HSE06 ΔSCF on r2SCAN+rVV10 geometries predicts that a surface Hf atom (bonded to 6 O, and to Br of the adsorbate; 2.0 Å below the adsorbate-free surface's top heavy atom) beside reacted HBr (split into Br (on Hf) and H (on O)) on hydroxyl-covered monoclinic HfO2(-111) with OH densities of 2.3 nm⁻² (terminal) and 2.3 nm⁻² (bridging) (at a coverage of 0.76/nm²) (remark: its lab check passed, but had no case like this; other products may be lower; less sure for a transition metal in a compound) has a Hf 4f7/2 relative binding energy (substrate line set to zero) of 0.16 eV.